Crystal & Symmetry & System & Theory & Result \\
\hline
ordered Hg$_{0.5}$Cd$_{0.25}$Zn$_{0.25}$S & I$\bar{4}$2m & element: Cd & r2SCAN, with a core hole & average Cd 3d5/2 core-electron binding energy (CEBE) in the core-hole approach 404.27 eV; site-to-site spread in Cd 3d5/2 binding energy (max − min) 0.00 eV \\
ordered Cu$_2$Cd$_{0.6}$Zn$_{0.4}$SnS$_4$ & C2 & - & r2SCAN & B$_0$ 74 GPa \\
Cr$_3$Cu$_2$S$_8$Ta & R$\bar{3}$m & - & r2SCAN & V/N 18 Å³ per atom \\
PbYZr(001) slab & P4/nmm & - & BEEF-vdW, on RPBE's structures & ΔE$_{ads}$ of H* (DFT, BEEF-vdW) 0.14 eV \\
Ag$_3$Cu$_4$(107) slab & I4/mmm & - & r2SCAN & electron work function 4.5 eV \\
Pb2CdO2Br2 & C2/m & - & r2SCAN+rVV10 & enthalpy of formation -1.3 eV atom⁻¹ \\
O$_2$Sr & I4/mmm & - & HSE06 & calculated E$_g$^dir 4.68 eV \\
As$_2$Sn$_2$Te$_5$ & P$\bar{3}$m1 & neutral tellurium vacancy, tellurium chemical potential at its upper limit & r2SCAN+rVV10 & formation enthalpy 1.2 eV \\
BRe$_4$Zr$_9$ & P6$_3$/mmc & - & r2SCAN & rigidity modulus 56 GPa; Young's modulus 151 GPa \\
Cu$_2$GeS$_3$ & Imm2 & - & HSE06 & V/N 19 Å³ per atom \\
GaSeSi & R$\bar{3}$m & - & r2SCAN+rVV10 & volumetric mass density 4.22 g/cm^3; E$_{hull}$ (compound itself excluded from the hull) 4 meV per atom; cohesive energy E$_c$ 3.96 eV atom⁻¹ \\
La$_3$O$_6$V & Cmc2$_1$ & - & r2SCAN+U & V/N 16 Å³ per atom \\